Computed values

- pyrochlore Pt$_{2}$Y$_{2}$O$_{7}$: r²SCAN main Raman peak position 521 cm^-1, percentage contribution of the strongest mode to the total integrated Raman intensity 56, absolute Raman efficiency of the dominant peak 600 ×10⁻⁹ per cm per sr, total Raman efficiency S$_{tot}$ 1100 ×10⁻⁹ per cm per sr, orientationally averaged clamped-ion permittivity 6.37
- LaKSiS$_{4}$ in P2$_{1}$: r2SCAN+rVV10 and r2SCAN main Raman peak position 404 cm^-1, percentage contribution of the strongest mode to the total integrated Raman intensity 28, absolute Raman efficiency of the dominant peak 300 ×10⁻⁹ per cm per sr, total Raman efficiency S$_{tot}$ 1100 ×10⁻⁹ per cm per sr, orientationally averaged clamped-ion permittivity 4.39
- NaI3O8 in P-4: r²SCAN main Raman peak position 743 cm^-1, percentage contribution of the strongest mode to the total integrated Raman intensity 27, absolute Raman efficiency of the dominant peak 1100 ×10⁻⁹ per cm per sr, total Raman efficiency S$_{tot}$ 4000 ×10⁻⁹ per cm per sr, orientationally averaged clamped-ion permittivity 3.75
- ordered CdTe$_{0.75}$Se$_{0.25}$ in Pmm2: r2SCAN+rVV10 and r2SCAN main Raman peak position 96 cm^-1, percentage contribution of the strongest mode to the total integrated Raman intensity 20, absolute Raman efficiency of the dominant peak 140 ×10⁻⁹ per cm per sr, total Raman efficiency S$_{tot}$ 690 ×10⁻⁹ per cm per sr, orientationally averaged clamped-ion permittivity 7.32
- α-Ta$_{2}$SrO$_{6}$: r²SCAN main Raman peak position 677 cm^-1, percentage contribution of the strongest mode to the total integrated Raman intensity 25, absolute Raman efficiency of the dominant peak 280 ×10⁻⁹ per cm per sr, total Raman efficiency S$_{tot}$ 1100 ×10⁻⁹ per cm per sr, orientationally averaged clamped-ion permittivity 4.47
- GeS2 in I-42d: r²SCAN main Raman peak position 299 cm^-1, percentage contribution of the strongest mode to the total integrated Raman intensity 65, absolute Raman efficiency of the dominant peak 2100 ×10⁻⁹ per cm per sr, total Raman efficiency S$_{tot}$ 3200 ×10⁻⁹ per cm per sr, orientationally averaged clamped-ion permittivity 5.32
- Zn$_{2}$OS in I$\bar{4}$2d: r²SCAN main Raman peak position 204 cm^-1, percentage contribution of the strongest mode to the total integrated Raman intensity 63, absolute Raman efficiency of the dominant peak 200 ×10⁻⁹ per cm per sr, total Raman efficiency S$_{tot}$ 310 ×10⁻⁹ per cm per sr, orientationally averaged clamped-ion permittivity 5.16
- Ti$_{2}$NdLiO$_{6}$ in Pmc2$_{1}$: r²SCAN main Raman peak position 600 cm^-1, percentage contribution of the strongest mode to the total integrated Raman intensity 10, absolute Raman efficiency of the dominant peak 390 ×10⁻⁹ per cm per sr, total Raman efficiency S$_{tot}$ 3800 ×10⁻⁹ per cm per sr, orientationally averaged clamped-ion permittivity 5.16